DFT results

TiMnAuP (Pm); r2SCAN+rVV10; ΔEf -0.8 eV/atom
hexagonal Gd2O3 (P-3m1); DFT (r2SCAN); ΔEf -3.7 eV/atom; vs experiment: Gd2O3 (Ia-3): formation enthalpy = -1817.1 kJ/mol (298 K)
HfWO5 (P-1); HSE06+D3; ΔEf -2.7 eV/atom
MgNiBeSn (F-43m); DFT (r2SCAN); ΔEf 0.1 eV/atom
CrRu6Ga4Al (Immm); DFT (r2SCAN); ΔEf -0.4 eV/atom
Nb3S4 (P63mc); r2SCAN+rVV10; ΔEf -1.2 eV/atom
LuMnB2 (Pnma); DFT (r2SCAN); ΔEf -0.5 eV/atom
Ti2CO2 (Pmn21); r2SCAN+rVV10; ΔEf -2.4 eV/atom